Compound	Space group	Theory	Remark	Largest spin moment on one atom [μB]
Mn₂Cl₂BrI	Cm	DFT (LDA)	-	4.340
Ca2FeSbO6	P21/c	BLYP	not the ground state	3.919
LaCrS₃	Pnma	DFT-PBEsol	-	2.724
NiAgCu₂	R3m	HISS	doubtful	1.153